{"compound": "Y6Ga2S3", "space_group": "C2/m", "method": "r2SCAN meta-GGA", "E_f [eV atom⁻¹]": -1.5}
{"compound": "Bi(NO3)(SeO3)", "space_group": "C2/c", "method": "r²SCAN+rVV10", "E_f [eV atom⁻¹]": -0.9}
{"compound": "GdAt2Br", "space_group": "C2/m", "method": "r²SCAN+rVV10", "E_f [eV atom⁻¹]": -1.6}
{"compound": "RbLiTcBr6", "space_group": "P-31c", "method": "r²SCAN+rVV10", "E_f [eV atom⁻¹]": -1.1}
{"compound": "NaGdTiO4", "space_group": "P4/nmm", "method": "r2SCAN meta-GGA", "E_f [eV atom⁻¹]": -3.2}
{"compound": "Y2Zn15Ga2", "space_group": "R-3m", "method": "r2SCAN meta-GGA", "E_f [eV atom⁻¹]": -0.3}
{"compound": "Hf8ON2", "space_group": "C2/m", "method": "r2SCAN meta-GGA", "E_f [eV atom⁻¹]": -1.3}
{"compound": "Y2TiIr3", "space_group": "P63/mmc", "method": "r2SCAN meta-GGA", "E_f [eV atom⁻¹]": -1.0}
{"compound": "MnRh5B2", "space_group": "Immm", "method": "r2SCAN meta-GGA", "E_f [eV atom⁻¹]": -0.3}
{"compound": "Hf6Si2P", "space_group": "P-62m", "method": "r2SCAN meta-GGA", "E_f [eV atom⁻¹]": -0.9}
{"compound": "tetragonal CsPb2Br5", "space_group": "I4/mcm", "method": "r²SCAN+rVV10", "E_f [eV atom⁻¹]": -1.3}
{"compound": "Ni3Pd2Ga8", "space_group": "Cmmm", "method": "r2SCAN meta-GGA", "E_f [eV atom⁻¹]": -0.4}
{"compound": "SrBi2IrO6", "space_group": "P21/c", "method": "r2SCAN meta-GGA", "E_f [eV atom⁻¹]": -1.5}
{"compound": "CsTi5Te8", "space_group": "C2/m", "method": "r²SCAN+rVV10", "E_f [eV atom⁻¹]": -1.0}
{"compound": "Rb2UI2Cl4", "space_group": "I4/mmm", "method": "r²SCAN+U", "E_f [eV atom⁻¹]": -1.9}
{"compound": "CeThS4", "space_group": "P4/mmm", "method": "r2SCAN meta-GGA", "E_f [eV atom⁻¹]": -2.2}
{"compound": "Ca3Sn13", "space_group": "Amm2", "method": "r2SCAN meta-GGA", "E_f [eV atom⁻¹]": -0.2}
{"compound": "CeCo2As2", "space_group": "I4/mmm", "method": "r2SCAN meta-GGA", "E_f [eV atom⁻¹]": -0.7}
{"compound": "Na6CoBr6Cl2", "space_group": "R-3m", "method": "r²SCAN+U+rVV10", "E_f [eV atom⁻¹]": -1.6}
{"compound": "VI3", "space_group": "C2/c", "method": "r²SCAN+U+rVV10", "E_f [eV atom⁻¹]": -0.6, "measured": "VI3 (phase not stated): formation enthalpy -0.7268 eV/atom (298 K)"}
{"compound": "Sc2Sb", "space_group": "I4/mmm", "method": "r2SCAN meta-GGA", "E_f [eV atom⁻¹]": -0.9}
{"compound": "C12H24MnN6O8", "space_group": "P-1", "method": "r²SCAN+rVV10", "E_f [eV atom⁻¹]": -0.5}
{"compound": "Ba3Ag2Au", "space_group": "Cmmm", "method": "r2SCAN meta-GGA", "E_f [eV atom⁻¹]": -0.4}
{"compound": "Y2Cu7Al3", "space_group": "P2/m", "method": "r2SCAN meta-GGA", "E_f [eV atom⁻¹]": -0.4}
{"compound": "ScAg2Au8", "space_group": "C2/m", "method": "r2SCAN meta-GGA", "E_f [eV atom⁻¹]": -0.3}
{"compound": "CeMn4Al8", "space_group": "I4/mmm", "method": "r2SCAN meta-GGA", "E_f [eV atom⁻¹]": -0.3}
{"compound": "V5CoIr4", "space_group": "P4/mmm", "method": "r2SCAN meta-GGA", "E_f [eV atom⁻¹]": -0.5}
{"compound": "Mg4RhAgAu2", "space_group": "R-3m", "method": "r2SCAN meta-GGA", "E_f [eV atom⁻¹]": -0.5}
{"compound": "Fe6CoAl", "space_group": "Cmmm", "method": "r2SCAN meta-GGA", "E_f [eV atom⁻¹]": -0.1}
{"compound": "Y6CoRh2", "space_group": "P21/c", "method": "r2SCAN meta-GGA", "E_f [eV atom⁻¹]": -0.4}
{"compound": "LiAcOS", "space_group": "P4/nmm", "method": "r2SCAN meta-GGA", "E_f [eV atom⁻¹]": -2.7}
{"compound": "Ra3Tc2O9", "space_group": "R-3m", "method": "r2SCAN meta-GGA", "E_f [eV atom⁻¹]": -2.3}